| compound | space group | case | theory | lowest optical phonon at the zone centre (negative if imaginary) [cm⁻¹] |
|---|---|---|---|---|
| tetragonal SrTiO₃ | I4/mcm | - | MACE-MPA-0+D3(BJ) (machine-learned potential) | -70.49 |
| AgPb₃ | Pm3̄m | - | MACE-MPA-0 (machine-learned potential) | 31.89 |
| InAlPAs | P3m1 | (0001) in-plane biaxial strain of -0.8% | DFT-PBE | 65.77 |
| WMoO₆ | P4/mmm | - | CHGNet 0.3.0 (machine-learned potential) | -196.1 |